Simulation summary

alpha-quartz SiO₂ ((0001) biaxial strain, ε = +1.5%) was studied in non-SCC DFTB (tight binding), where its strain energy equals 1.294 meV per atom and its mean in-plane normal stress in the tension-positive convention equals 1.082 GPa.
cubic SrZrO₃ in Pm-3m was studied in r²SCAN, where its theoretical energy band gap equals 3.9 eV.
Within AM05, delafossite CuAlO₂ in R-3m is found to have an E_form of -2.0 eV atom⁻¹.
Ru₃RhN (ruthenium rhodium nitride) in Pm-3m was studied in PBEsol, where its volume per atom equals 12 Å3/atom.
Within LDA, the Ni-Cu-Hg compound NiCu₂Hg in P4/mmm is found to have a mass density of 12.68 g/cm³, a mean NN distance of 2.597 angstrom, a lattice parameter a of 3.673 angstrom, a cell parameter along the c axis of 3.751 angstrom and an average distance from the Hg site to its 12 nearest neighbors of 2.616 angstrom.
Within r²SCAN, Li₄Cr₃MnO₈ (lithium chromium manganese oxide) in P-1 is found to have a net magnetization of 0.1 Bohr magnetons per atom.
Within LAK, Zr₃GeO₈ in Pmmm (uniaxial [010] strain of +3%, laterally clamped) is found to have an electron effective mass of 0.36 mₑ.
Within PBEsol, GaAl₂P₃ (gallium aluminum phosphide) in C222 is found to have a longest center-to-vertex distance in the Al coordination polyhedron of 2.367 angstrom.